DFT results

Formula, Symmetry, Theory, Remark, Mixing energy relative to SnTe and CaTe in the Fm-3m structure [meV atom⁻¹]
Ca3SnTe4, "Pm-3m, #221", PET-OMAD-S (machine-learned potential), doubtful: the cell and its end members may not have kept one structure, 3.880
CaSnTe2, P4/mmm, PET-OMAD-S (machine-learned potential), doubtful: the cell and its end members may not have kept one structure, 7.819